Computed values

Formula	Case	Theory	Ground-state q_Bader(B) [e]
2H-AlN	complex formed by yttrium on the aluminum site and boron on the aluminum site, charge 0, atom: B with 3 N at 1.47 to 1.55 Å, part of the defect	r²SCAN	2.16